At the r2SCAN+D3(BJ) level, CSe2 in Pa-3, cubic (at 0.5 GPa) shows a ΔH relative to Cmce of 8.280 meV atom⁻¹.
According to LDA, CO2 in Fm-3m, cubic (at 6 GPa) (remark: doubtful: it includes the strain energy of another functional's geometry) has a ΔH relative to Cmce of 3246 meV atom⁻¹.